Calculated properties

Formula, Space group, System, Theory, Remark, top zone-centre optical mode [cm⁻¹]
Cu2Al3, "P-3m1, trigonal", [11-20]–[0001] shear strain: +3.6%, r2SCAN meta-GGA, without LO-TO splitting, 361
Ru2IrSi3, "P4/mmm, tetragonal", -, MACE-MPA-0 (machine-learned potential), without LO-TO splitting, 367
WO3, Pm-3m, -, DFT-LDA, without LO-TO splitting, 603
Al3As2Sb, "I-4m2, tetragonal", -, HSEsol, without LO-TO splitting, 382
Pt2AuZn3, "P4/mmm, tetragonal", under 4.5 GPa pressure, DFT (PBEsol), without LO-TO splitting, 224
SnPt2S6, "C2/m, monoclinic", -, r²SCAN+D3(BJ), without LO-TO splitting, 357
ordered Ge0.75Sn0.25O2, "Pmmm, orthorhombic", -, r2SCAN meta-GGA, without LO-TO splitting, 873
LiHSe, Cc, "+1.6% uniaxial strain along [001], other dimensions held", PET-OMat-S (machine-learned potential), "doubtful: a control may not isolate what it is meant to, or may not be quite as described; without LO-TO splitting", 2302
Rh3Ge2, "P-3m1, trigonal", -, HSE06 hybrid DFT, without LO-TO splitting, 266
MoP2, "Cmc21, orthorhombic", -, PET-OMat-S (machine-learned potential), without LO-TO splitting, 499
dhcp Pd, P63/mmc, +1.6% uniaxial strain along [11-20], MEAM (force field), without LO-TO splitting, 195
BaPdF6, "Fm-3m, cubic", -, r2SCAN meta-GGA, without LO-TO splitting, 602
Sc3Pt2Al, "Immm, orthorhombic", biaxially strained by -1% in the (001) plane, MACE-MPA-0 (machine-learned potential), without LO-TO splitting, 355
Cd2Hg3S3Se2, Imm2, -, PET-OMAD-S (machine-learned potential), without LO-TO splitting, 261
Zr2TiZn, "P4/mmm, tetragonal", -, WC, without LO-TO splitting, 240
Sc3HfGa2C2, "P3m1, trigonal", -, DFT (PBEsol), without LO-TO splitting, 551
epsilon-Fe, -, "(11-20)-plane biaxial strain: +1.5%, cell clamped out of plane", HSE06 hybrid DFT, without LO-TO splitting, 308
MgGeP2, "P-4m2, tetragonal", uniaxial [100] strain of -1.5%, PET-OMat-S (machine-learned potential), without LO-TO splitting, 375
GaCl, Cmcm, "+1.6% uniaxial strain along [001], other dimensions held", optB88-vdW, "doubtful: the pseudopotential, basis or grid may have caused an error; without LO-TO splitting", 307
Co2Ni3Ag, "P4/mmm, tetragonal", biaxially strained by +0.75% in the (001) plane, EAM (force field), without LO-TO splitting, 295
Nb2Mo, "I4/mmm, tetragonal", -, PET-OMAD-S (machine-learned potential), without LO-TO splitting, 225
SnSiGe2, P3m1, +1.5% uniaxial strain along [1-100], PET-OMat-S (machine-learned potential), without LO-TO splitting, 370
TiN, "P-6m2, hexagonal", -, r2SCAN meta-GGA, without LO-TO splitting, 484
B-Ta2O5, -, biaxially strained by -1% in the (001) plane, DFT (PBEsol), without LO-TO splitting, 949